Calculated properties

We ran r2SCAN+rVV10 on tetragonal AgMg2InTe4 [#121] and found that its lowest energy change on exchanging the positions of two dissimilar atoms is 0.23 eV.
When tetragonal Fe11Pt5 [#123] is calculated with r²SCAN, the lowest energy change on exchanging the positions of two dissimilar atoms is -0.19 eV.
When orthorhombic Fe2CoPt5 [#55] is calculated with r²SCAN, the lowest energy change on exchanging the positions of two dissimilar atoms is 0.13 eV.
We ran GGA-PBEsol on Rh2Sn [Pnma] (elements: metals) and found that its lowest energy change on exchanging the positions of two dissimilar atoms is 1.95 eV.
We ran r²SCAN on Mn8Si [Fmm2] and found that its lowest energy change on exchanging the positions of two dissimilar atoms is 0.26 eV.
When tetragonal MnCoAl2 [#139] is calculated with r²SCAN, the lowest energy change on exchanging the positions of two dissimilar atoms is 0.01 eV.
When Fe6Si2B [P-62m] is calculated with r²SCAN, the lowest energy change on exchanging the positions of two dissimilar atoms is 1.15 eV.
When L12 FePt3 [Pm-3m] (elements: metals) is calculated with GGA-PBEsol, the lowest energy change on exchanging the positions of two dissimilar atoms is 0.83 eV.
When Hf4NiGe4 [C2/m] (elements: metals) is calculated with r²SCAN, the lowest energy change on exchanging the positions of two dissimilar atoms is 1.46 eV.
When rhombohedral HgAlSbTe [#160] (elements: metals) is calculated with r2SCAN+rVV10, the lowest energy change on exchanging the positions of two dissimilar atoms is 0.06 eV.
When ZrNbN3 [Pnma] is calculated with HSE, the lowest energy change on exchanging the positions of two dissimilar atoms is 0.60 eV.
When L12 ScAl3 (elements: metals) is calculated with LDA, the lowest energy change on exchanging the positions of two dissimilar atoms is 3.02 eV.
We ran r²SCAN on Tb2MgGa2 [P4/mbm] and found that its lowest energy change on exchanging the positions of two dissimilar atoms is 1.08 eV.
We ran r²SCAN on chalcopyrite MgGeAs2 and found that its lowest energy change on exchanging the positions of two dissimilar atoms is 1.23 eV.
We ran r2SCAN+rVV10 on cubic Ag3TaS4 [#215] and found that its lowest energy change on exchanging the positions of two dissimilar atoms is 3.22 eV.
When orthorhombic Ba2CdAs2 [#36] is calculated with r2SCAN+rVV10, the lowest energy change on exchanging the positions of two dissimilar atoms is 2.58 eV.